Relaxed structures from a DFT study of Ge on Si's site at the Si core of the Frank partial of vacancy type in SiC (P63mc)

They can include metastable forms and reference structures, such as a clean host or a free molecule. Learned potentials proposed many of the starting structures, and made any amorphous part.

The defect in the dipole's cell (C360GeSi359, charge +1, net moment 1 μB), relaxed in r2SCAN:
720
Lattice="15.9459 -19.0004 0.0069 16.0182 19.0004 0.1043 0 0 12.3107" pbc="T T T"
C 15.933 -9.074 0.032
Si 19.47 -8.438 0.049
C 21.249 -8.999 0.052
Si 24.796 -8.047 0.064
C 14.194 -6.488 0.051
C 19.478 -6.549 0.071
Si 15.98 -5.931 0.068
Si 21.233 -5.872 0.074
C 16.029 -4.06 0.103
C 21.25 -4.004 0.092
C 10.709 -3.706 0.068
Si 17.792 -3.441 0.107
Si 12.548 -3.336 0.103
C 17.872 -1.566 0.143
Si 21.356 -0.923 0.143
C 8.988 2.862 0.12
Si 21.241 4.001 0.137
Si 16.027 4.058 0.149
C 10.687 5.602 0.117
Si 7.115 5.743 0.067
C 16.008 5.93 0.122
C 21.272 5.858 0.105
Si 12.455 6.372 0.119
Si 17.765 6.575 0.113
C 7.124 7.651 0.066
C 12.466 8.25 0.097
C 17.766 8.466 0.091
Si 10.657 8.676 0.088
Si 15.988 9.079 0.091
C 10.661 10.559 0.067
C 12.693 -1.511 0.184
Si 10.981 -0.871 0.235
Si 16.13 -0.937 0.156
C 16.123 0.929 0.184
Si 14.386 1.55 0.203
Si 19.528 1.554 0.206
C 14.292 3.409 0.161
C 19.489 3.424 0.151
Si 10.732 3.743 0.154
C 11.045 0.917 0.293
C 21.267 0.912 0.281
Si 9.223 1.023 0.398
Si 6.354 0.232 1.224
C 4.491 -0.356 1.347
C 25.266 0.423 1.312
C 7.997 -3.315 1.407
C 2.625 -2.9 1.447
Si 4.455 -2.304 1.42
Si 0.787 0.324 1.43
C 16.779 -16.753 1.473
C 18.614 -14.201 1.522
C 13.229 -14.037 1.504
Si 15.03 -13.487 1.515
Si 20.404 -13.52 1.549
C 15.039 -11.57 1.544
C 9.728 -11.093 1.521
Si 13.285 -10.819 1.538
C 7.942 -8.382 1.504
Si 11.512 -8.144 1.54
C 6.163 -5.671 1.478
Si 7.968 -5.22 1.464
Si 24.235 -1.13 1.531
C 30.886 -0.307 1.545
Si 27.18 0.53 1.481
C 6.347 2.284 1.48
Si 2.663 2.877 1.471
C 20.398 -11.59 1.575
Si 18.605 -10.998 1.563
C 18.595 -9.098 1.582
C 13.263 -8.929 1.556
C 23.922 -8.751 1.602
Si 16.827 -8.458 1.578
Si 22.115 -8.311 1.596
C 16.842 -6.569 1.604
C 22.114 -6.442 1.61
C 11.518 -6.264 1.558
Si 18.607 -5.941 1.613
Si 13.338 -5.832 1.592
Si 23.862 -5.721 1.602
C 18.644 -4.066 1.64
C 13.398 -3.983 1.638
C 23.84 -3.899 1.599
Si 15.181 -3.419 1.648
Si 20.393 -3.412 1.638
Si 9.816 -3.01 1.61
Si 25.498 -2.996 1.594
C 29.106 -2.935 1.573
C 27.359 2.521 1.571
Si 29.185 3.027 1.58
Si 8.037 3.305 1.633
Si 23.875 3.824 1.577
C 8.027 5.215 1.619
C 23.927 5.662 1.59
Si 25.753 6.013 1.605
Si 9.775 6.093 1.647
Si 20.409 6.518 1.64
C 9.795 7.977 1.629
Si 7.979 8.369 1.607
C 15.122 8.422 1.635
C 20.415 8.396 1.622
Si 23.992 8.731 1.611
Si 13.327 8.938 1.632
Si 18.651 9.082 1.626
C 13.317 10.838 1.61
C 18.639 10.979 1.608
Si 11.509 11.292 1.604
Si 22.2 11.421 1.604
Si 16.855 11.634 1.606
C 11.494 13.209 1.592
C 16.839 13.556 1.586
Si 13.215 14.083 1.585
Si 18.636 14.175 1.578
Si 14.969 16.753 1.56
C 15.279 -1.554 1.694
C 20.486 -1.548 1.674
Si 13.55 -0.916 1.722
Si 18.725 -0.942 1.685
C 18.683 0.925 1.732
Si 16.946 1.563 1.722
C 11.679 3.319 1.705
C 16.892 3.439 1.692
C 22.087 3.369 1.682
Si 13.408 3.988 1.695
Si 18.632 4.062 1.682
C 13.37 5.839 1.663
C 18.638 5.935 1.656
Si 15.122 6.536 1.657
C 9.95 -1.18 1.803
C 13.57 0.926 1.754
Si 11.828 1.505 1.807
Si 22.113 1.533 1.844
C 8.765 -0.069 2.046
C 7.282 -0.558 2.611
Ge 24.408 1.281 2.84
Si 7.179 -2.508 2.901
Si 3.565 0.306 2.919
C 14.035 -16.692 3.01
Si 15.872 -16.097 3.017
C 15.909 -14.173 3.05
Si 12.384 -13.29 3.047
Si 8.845 -7.844 3.042
C 8.831 -5.947 3.021
Si 5.311 -4.944 3.009
C 5.344 -3.001 2.969
C 1.715 -0.325 2.957
C 3.584 2.237 3.001
Si 5.403 2.907 3.028
Si 17.711 -13.557 3.064
C 17.714 -11.638 3.095
C 12.382 -11.38 3.073
Si 15.94 -10.97 3.089
Si 21.262 -10.889 3.123
Si 10.636 -10.564 3.063
C 15.933 -9.075 3.11
C 21.249 -8.999 3.13
C 10.598 -8.675 3.073
Si 14.176 -8.366 3.103
Si 19.471 -8.438 3.127
Si 24.796 -8.048 3.142
C 14.194 -6.488 3.129
C 19.478 -6.548 3.149
C 24.797 -6.175 3.14
Si 15.98 -5.931 3.146
Si 10.66 -5.569 3.096
Si 26.519 -5.279 3.138
C 10.709 -3.706 3.145
Si 22.988 -3.324 3.136
C 26.49 -3.346 3.132
Si 28.153 -2.343 3.107
C 23.155 -1.419 3.112
C 28.035 -0.272 3.052
Si 29.958 0.358 3.081
C 24.704 3.162 3.103
Si 26.546 3.34 3.113
C 5.38 4.87 3.081
C 26.604 5.258 3.141
Si 7.115 5.743 3.145
Si 23.071 6.338 3.144
C 7.124 7.651 3.143
C 10.661 10.559 3.145
C 21.302 10.851 3.145
C 15.972 10.981 3.148
Si 14.172 11.55 3.144
Si 19.535 11.59 3.143
C 14.145 13.492 3.126
C 19.526 13.509 3.122
Si 15.927 14.187 3.121
C 15.9 16.117 3.1
Si 17.726 16.751 3.087
Si 21.233 -5.872 3.152
C 16.03 -4.06 3.181
C 21.251 -4.001 3.17
Si 17.792 -3.441 3.186
Si 12.548 -3.336 3.181
C 17.874 -1.565 3.224
Si 16.131 -0.937 3.235
Si 21.351 -0.931 3.215
C 8.988 2.862 3.198
C 14.293 3.409 3.239
C 19.485 3.425 3.227
Si 10.732 3.743 3.232
Si 21.234 4.01 3.205
Si 16.028 4.058 3.228
C 10.687 5.602 3.194
C 16.009 5.93 3.2
C 21.271 5.86 3.183
Si 12.455 6.372 3.197
Si 17.766 6.575 3.192
C 23.074 8.209 3.15
C 12.466 8.25 3.175
C 17.766 8.465 3.169
Si 10.657 8.676 3.165
Si 21.318 8.963 3.158
Si 15.988 9.079 3.169
C 12.692 -1.511 3.263
Si 10.98 -0.871 3.313
C 16.127 0.93 3.267
C 21.232 0.908 3.336
Si 14.387 1.549 3.284
Si 19.497 1.556 3.277
C 11.044 0.917 3.371
Si 9.223 1.023 3.476
Si 6.354 0.232 4.302
C 4.49 -0.356 4.424
C 16.779 -16.753 4.55
Si 7.968 -5.22 4.541
C 7.997 -3.315 4.485
C 2.625 -2.901 4.524
Si 4.455 -2.304 4.497
Si 0.789 0.324 4.505
C 25.223 0.45 4.514
Si 2.663 2.877 4.549
C 18.614 -14.201 4.599
C 13.228 -14.039 4.582
Si 15.03 -13.488 4.594
Si 20.404 -13.52 4.627
C 15.038 -11.571 4.623
C 9.726 -11.097 4.599
Si 18.605 -10.998 4.641
Si 13.283 -10.822 4.616
C 13.263 -8.931 4.635
C 7.943 -8.383 4.581
Si 11.512 -8.145 4.618
C 11.518 -6.264 4.636
C 6.163 -5.671 4.556
C 29.107 -2.936 4.649
Si 24.213 -1.129 4.638
C 30.888 -0.307 4.62
Si 27.195 0.533 4.58
C 6.347 2.284 4.558
C 27.356 2.52 4.648
Si 14.97 16.753 4.636
C 20.398 -11.59 4.653
C 18.596 -9.098 4.659
C 23.922 -8.751 4.68
Si 16.827 -8.458 4.656
Si 22.115 -8.311 4.674
C 16.842 -6.568 4.682
C 22.115 -6.441 4.688
Si 18.608 -5.94 4.691
Si 13.338 -5.832 4.67
Si 23.863 -5.719 4.68
C 18.646 -4.065 4.718
C 13.397 -3.983 4.715
C 23.841 -3.896 4.678
Si 15.181 -3.419 4.726
Si 20.395 -3.411 4.718
Si 9.816 -3.01 4.688
Si 25.497 -2.99 4.673
Si 29.189 3.027 4.658
Si 8.037 3.305 4.711
Si 23.873 3.807 4.657
C 8.027 5.215 4.697
C 23.925 5.648 4.68
C 13.371 5.839 4.74
C 18.639 5.934 4.735
Si 25.749 6.009 4.68
Si 9.775 6.093 4.725
Si 15.122 6.536 4.735
Si 20.41 6.517 4.721
C 9.795 7.978 4.707
Si 7.979 8.369 4.684
C 15.122 8.422 4.713
C 20.415 8.395 4.701
Si 23.991 8.731 4.69
Si 13.327 8.938 4.71
Si 18.652 9.081 4.704
C 13.317 10.838 4.687
C 18.639 10.978 4.685
Si 11.509 11.292 4.681
Si 22.2 11.421 4.682
Si 16.855 11.634 4.683
C 11.494 13.209 4.67
C 16.839 13.556 4.663
Si 13.216 14.082 4.662
Si 18.637 14.175 4.656
C 15.279 -1.554 4.773
C 20.494 -1.545 4.756
Si 13.549 -0.916 4.8
Si 18.729 -0.942 4.767
C 13.57 0.925 4.833
C 18.697 0.927 4.823
Si 16.952 1.563 4.807
C 11.679 3.319 4.783
C 16.895 3.439 4.771
C 22.083 3.368 4.753
Si 13.408 3.989 4.774
Si 18.635 4.062 4.764
C 9.95 -1.18 4.881
Si 11.828 1.505 4.885
Si 22.022 1.556 4.871
C 8.764 -0.069 5.124
C 7.281 -0.558 5.689
C 5.344 -3.001 6.047
Si 7.179 -2.508 5.979
C 1.716 -0.324 6.034
Si 3.565 0.306 5.997
Si 24.638 1.265 6.045
C 14.039 -16.691 6.088
Si 15.875 -16.097 6.095
C 15.91 -14.173 6.127
Si 17.712 -13.556 6.142
Si 12.379 -13.301 6.126
Si 10.633 -10.565 6.141
Si 8.845 -7.844 6.12
C 8.831 -5.947 6.098
Si 5.311 -4.944 6.087
C 28.063 -0.27 6.133
C 3.584 2.237 6.079
Si 5.403 2.907 6.106
C 17.714 -11.638 6.172
C 12.375 -11.388 6.15
Si 15.94 -10.969 6.166
Si 21.262 -10.888 6.2
C 15.933 -9.074 6.187
C 21.25 -8.999 6.208
C 10.597 -8.676 6.15
Si 14.176 -8.366 6.18
Si 19.471 -8.438 6.205
Si 24.796 -8.047 6.22
C 14.194 -6.488 6.206
C 19.479 -6.548 6.227
C 24.798 -6.174 6.218
Si 15.98 -5.931 6.224
Si 21.233 -5.872 6.23
Si 10.659 -5.57 6.174
Si 26.52 -5.278 6.215
C 21.253 -4.002 6.249
C 10.708 -3.707 6.223
Si 22.992 -3.33 6.22
C 26.493 -3.343 6.209
Si 28.16 -2.343 6.184
C 23.159 -1.425 6.203
Si 29.969 0.356 6.158
C 24.667 3.078 6.194
Si 26.558 3.323 6.201
C 5.38 4.87 6.158
C 26.587 5.239 6.219
Si 7.115 5.743 6.223
Si 23.072 6.34 6.225
C 7.124 7.651 6.221
C 23.074 8.21 6.228
C 17.766 8.465 6.247
Si 10.657 8.677 6.243
Si 21.318 8.963 6.236
Si 15.988 9.079 6.247
C 10.661 10.559 6.222
C 21.302 10.851 6.223
C 15.972 10.981 6.226
Si 14.172 11.549 6.222
Si 19.535 11.59 6.221
C 14.145 13.492 6.203
C 19.526 13.509 6.199
Si 15.927 14.187 6.198
C 15.9 16.117 6.177
Si 17.726 16.751 6.165
C 16.03 -4.06 6.259
Si 17.793 -3.441 6.263
Si 12.548 -3.336 6.258
C 17.875 -1.565 6.301
C 12.692 -1.511 6.34
Si 16.132 -0.938 6.313
Si 21.367 -0.93 6.298
C 16.128 0.928 6.345
C 8.988 2.862 6.276
C 14.294 3.409 6.317
C 19.495 3.424 6.307
Si 10.732 3.743 6.31
Si 21.244 4.002 6.31
Si 16.029 4.058 6.307
C 10.687 5.602 6.272
C 16.009 5.93 6.278
C 21.275 5.855 6.261
Si 12.455 6.372 6.274
Si 17.766 6.575 6.27
C 12.466 8.251 6.253
Si 10.98 -0.871 6.39
C 11.044 0.917 6.449
C 21.324 0.914 6.431
Si 14.388 1.549 6.362
Si 19.54 1.56 6.364
Si 9.223 1.023 6.554
Si 6.354 0.232 7.379
C 4.49 -0.356 7.502
C 16.781 -16.753 7.628
C 6.163 -5.671 7.633
Si 7.968 -5.22 7.619
C 7.997 -3.315 7.562
C 2.625 -2.9 7.602
Si 4.455 -2.304 7.575
Si 0.791 0.324 7.584
C 25.309 0.438 7.573
C 6.347 2.284 7.636
Si 2.664 2.878 7.626
C 18.615 -14.201 7.677
C 13.23 -14.038 7.66
Si 15.031 -13.487 7.671
Si 20.404 -13.52 7.704
C 15.038 -11.57 7.699
C 20.398 -11.59 7.73
C 9.727 -11.097 7.677
Si 18.605 -10.998 7.718
Si 13.283 -10.823 7.694
C 18.596 -9.098 7.737
C 13.262 -8.931 7.711
Si 16.828 -8.458 7.733
C 7.943 -8.382 7.659
Si 11.512 -8.145 7.696
C 11.518 -6.264 7.713
Si 13.338 -5.832 7.747
C 29.11 -2.936 7.727
Si 24.236 -1.121 7.714
C 30.894 -0.306 7.699
Si 27.23 0.522 7.669
C 27.369 2.519 7.73
Si 29.194 3.029 7.738
C 11.494 13.21 7.747
C 16.839 13.556 7.741
Si 13.217 14.082 7.74
Si 18.637 14.175 7.734
Si 14.973 16.753 7.714
C 23.922 -8.751 7.757
Si 22.116 -8.31 7.752
C 16.843 -6.568 7.759
C 22.116 -6.44 7.766
Si 18.608 -5.939 7.769
Si 23.865 -5.719 7.758
C 18.647 -4.064 7.796
C 13.397 -3.983 7.793
C 23.846 -3.896 7.757
Si 15.181 -3.419 7.803
Si 20.396 -3.408 7.795
Si 9.816 -3.01 7.765
Si 25.503 -2.991 7.752
C 15.278 -1.555 7.85
C 20.496 -1.542 7.831
Si 18.734 -0.942 7.842
Si 8.037 3.305 7.788
C 16.897 3.438 7.847
C 22.089 3.362 7.847
Si 23.869 3.811 7.762
Si 18.638 4.06 7.845
C 8.027 5.216 7.774
C 23.929 5.65 7.753
C 13.37 5.839 7.818
C 18.64 5.933 7.812
Si 25.75 6.009 7.767
Si 9.774 6.093 7.802
Si 15.122 6.536 7.813
Si 20.411 6.515 7.801
C 9.795 7.978 7.785
Si 7.979 8.369 7.762
C 15.121 8.422 7.79
C 20.416 8.394 7.778
Si 23.992 8.731 7.768
Si 13.326 8.938 7.787
Si 18.652 9.081 7.781
C 13.317 10.839 7.765
C 18.639 10.978 7.763
Si 11.509 11.292 7.759
Si 22.2 11.421 7.759
Si 16.855 11.634 7.761
Si 13.549 -0.917 7.877
C 13.569 0.925 7.91
C 18.713 0.926 7.893
Si 16.963 1.563 7.878
C 11.679 3.319 7.86
Si 13.408 3.989 7.851
C 9.95 -1.18 7.958
Si 11.828 1.505 7.962
Si 22.187 1.521 8.032
C 8.764 -0.069 8.201
C 7.281 -0.558 8.767
Si 24.494 1.275 9.027
C 5.344 -3.001 9.124
Si 7.179 -2.508 9.057
C 1.717 -0.324 9.113
Si 3.565 0.306 9.075
C 14.041 -16.692 9.167
Si 15.875 -16.096 9.173
C 15.911 -14.172 9.205
Si 17.712 -13.556 9.219
Si 12.381 -13.294 9.205
C 17.714 -11.637 9.25
C 12.38 -11.383 9.229
Si 15.94 -10.969 9.244
Si 10.635 -10.565 9.219
C 10.598 -8.676 9.228
Si 8.845 -7.844 9.198
C 8.831 -5.946 9.175
Si 5.311 -4.944 9.165
C 28.078 -0.273 9.216
Si 29.972 0.355 9.24
C 3.584 2.237 9.157
Si 5.403 2.907 9.183
C 5.381 4.87 9.236
Si 17.727 16.751 9.243
Si 21.262 -10.888 9.278
C 15.933 -9.074 9.265
C 21.25 -8.999 9.286
Si 14.176 -8.366 9.257
Si 19.471 -8.437 9.282
Si 24.796 -8.047 9.298
C 14.194 -6.489 9.283
C 19.479 -6.548 9.304
C 24.799 -6.175 9.296
Si 15.98 -5.931 9.301
Si 21.234 -5.87 9.307
Si 10.66 -5.569 9.251
Si 26.521 -5.277 9.294
C 16.03 -4.06 9.336
C 21.253 -4 9.326
C 10.708 -3.707 9.3
Si 17.793 -3.44 9.34
Si 12.548 -3.336 9.336
Si 22.992 -3.324 9.295
C 26.495 -3.342 9.289
Si 28.164 -2.342 9.264
C 23.159 -1.421 9.272
C 24.699 3.095 9.266
Si 26.548 3.33 9.28
C 26.599 5.249 9.297
C 10.687 5.602 9.349
Si 7.115 5.743 9.3
C 21.273 5.855 9.34
Si 23.07 6.338 9.303
Si 17.766 6.574 9.348
C 7.124 7.651 9.299
C 23.074 8.209 9.305
C 12.466 8.251 9.33
C 17.766 8.465 9.324
Si 10.657 8.676 9.321
Si 21.318 8.963 9.313
Si 15.988 9.079 9.324
C 10.661 10.559 9.3
C 21.302 10.851 9.3
C 15.972 10.981 9.304
Si 14.172 11.55 9.3
Si 19.535 11.59 9.298
C 14.146 13.492 9.281
C 19.526 13.509 9.277
Si 15.927 14.187 9.276
C 15.901 16.117 9.256
C 17.875 -1.565 9.376
C 12.692 -1.511 9.417
Si 16.133 -0.937 9.389
Si 21.361 -0.917 9.379
C 16.132 0.929 9.417
Si 14.391 1.549 9.436
Si 19.543 1.554 9.447
C 8.988 2.862 9.353
C 14.294 3.408 9.394
C 19.491 3.423 9.386
Si 10.732 3.743 9.387
Si 21.243 3.997 9.382
Si 16.03 4.057 9.383
C 16.009 5.929 9.355
Si 12.455 6.372 9.352
Si 10.98 -0.871 9.468
C 11.043 0.917 9.526
C 21.282 0.916 9.519
Si 9.222 1.023 9.631
Si 6.354 0.232 10.457
C 7.997 -3.315 10.64
C 4.49 -0.356 10.58
C 25.266 0.454 10.592
C 16.781 -16.753 10.706
C 13.23 -14.037 10.737
Si 15.03 -13.487 10.749
C 7.943 -8.381 10.736
C 6.163 -5.671 10.711
Si 7.968 -5.22 10.696
C 2.625 -2.9 10.68
Si 4.455 -2.304 10.653
Si 0.791 0.324 10.663
Si 27.196 0.529 10.727
C 6.347 2.284 10.713
Si 2.664 2.878 10.704
C 18.615 -14.201 10.754
Si 20.404 -13.52 10.782
C 15.039 -11.57 10.777
C 20.398 -11.59 10.808
C 9.728 -11.095 10.754
Si 18.605 -10.998 10.796
Si 13.284 -10.821 10.772
C 18.595 -9.098 10.814
C 13.263 -8.93 10.789
C 23.922 -8.751 10.835
Si 16.827 -8.458 10.811
Si 22.116 -8.31 10.829
Si 11.512 -8.144 10.773
C 16.842 -6.568 10.837
C 22.116 -6.44 10.843
C 11.518 -6.264 10.79
Si 18.607 -5.94 10.846
Si 13.338 -5.832 10.825
Si 23.864 -5.718 10.835
C 23.844 -3.896 10.833
Si 9.816 -3.01 10.843
Si 25.499 -2.985 10.83
C 29.11 -2.937 10.806
Si 24.231 -1.112 10.782
C 30.896 -0.307 10.779
C 27.365 2.521 10.805
Si 29.189 3.028 10.815
Si 23.875 3.807 10.823
C 23.93 5.651 10.828
Si 25.752 6.009 10.84
Si 7.979 8.369 10.84
Si 23.992 8.732 10.844
C 13.318 10.838 10.843
C 18.639 10.979 10.841
Si 11.509 11.292 10.837
Si 22.2 11.421 10.837
Si 16.855 11.634 10.839
C 11.495 13.208 10.825
C 16.839 13.556 10.819
Si 13.217 14.083 10.818
Si 18.636 14.176 10.811
Si 14.973 16.753 10.793
C 18.645 -4.065 10.873
C 13.397 -3.983 10.87
Si 15.181 -3.419 10.88
Si 20.394 -3.409 10.872
C 15.278 -1.554 10.926
C 20.491 -1.545 10.909
Si 18.73 -0.94 10.92
Si 8.037 3.305 10.866
C 11.679 3.319 10.938
C 16.894 3.438 10.925
C 22.09 3.362 10.92
Si 13.408 3.988 10.928
Si 18.636 4.06 10.919
C 8.027 5.215 10.852
C 13.37 5.839 10.895
C 18.638 5.934 10.889
Si 9.775 6.093 10.88
Si 15.122 6.536 10.89
Si 20.409 6.516 10.876
C 9.795 7.978 10.862
C 15.122 8.422 10.868
C 20.415 8.396 10.855
Si 13.327 8.938 10.865
Si 18.651 9.082 10.859
C 9.95 -1.18 11.036
Si 13.55 -0.916 10.954
C 13.57 0.925 10.984
C 18.696 0.926 10.971
Si 11.828 1.505 11.039
Si 16.956 1.563 10.957
Si 22.17 1.516 11.099
C 8.764 -0.069 11.279
C 7.281 -0.558 11.845
Si 7.179 -2.508 12.134
Si 24.484 1.273 12.064
C 14.038 -16.692 12.244
Si 5.311 -4.944 12.242
C 5.344 -3.001 12.202
C 1.716 -0.324 12.192
Si 3.565 0.306 12.153
C 3.584 2.237 12.235
Si 15.873 -16.097 12.25
C 15.91 -14.173 12.283
Si 17.711 -13.556 12.297
Si 12.38 -13.295 12.281
C 17.714 -11.638 12.327
C 12.38 -11.383 12.306
Si 15.941 -10.969 12.321
Si 10.636 -10.563 12.296
C 10.598 -8.674 12.306
Si 14.176 -8.365 12.335
Si 8.845 -7.844 12.275
C 8.831 -5.946 12.253
Si 10.66 -5.569 12.329
Si 28.159 -2.339 12.339
C 23.151 -1.429 12.344
C 28.063 -0.271 12.284
Si 29.962 0.356 12.313
Si 5.403 2.907 12.261
C 24.693 3.092 12.34
C 5.38 4.87 12.314
C 15.9 16.117 12.334
Si 17.726 16.751 12.321
Si 21.262 -10.888 12.355
C 24.798 -6.175 12.373
Si 26.521 -5.278 12.37
Si 22.988 -3.327 12.369
C 26.494 -3.346 12.364
Si 26.542 3.328 12.353
C 26.597 5.249 12.374
Si 23.069 6.343 12.374
C 23.073 8.213 12.381
Si 21.318 8.965 12.39
C 21.301 10.852 12.378
C 15.972 10.981 12.382
Si 14.172 11.55 12.378
Si 19.535 11.591 12.376
C 14.145 13.492 12.36
C 19.526 13.509 12.355
Si 15.927 14.187 12.355
